At the r²SCAN+rVV10 level, CsGd2Ag3Te5 [Cmcm] shows a band gap pressure coefficient of -58.4 meV/GPa, a computed band gap volume deformation potential of 2.20 eV, a computed derivative of the smallest direct gap with respect to ln V of 2.20 eV, a d ln M/d ln V of 0.00 and a hydrostatic bulk modulus of 37.7 GPa.

According to DFT (r2SCAN), Fe5CoPt2 [I4/mmm, #139] has an average volume of iron atoms by Bader partitioning of 10.8 Å^3, an average volume of cobalt atoms by Bader partitioning of 12.0 Å^3 and an average volume of platinum atoms by Bader partitioning of 18.9 Å^3.

At the r²SCAN+U level, CuMg14VO16 [Pmmm] shows a mean atomic volume of 9.4 A^3/atom.

According to r²SCAN+rVV10, CoPt3Bi8 [P2/m] has a computed E_g^SOC of 0.00 eV.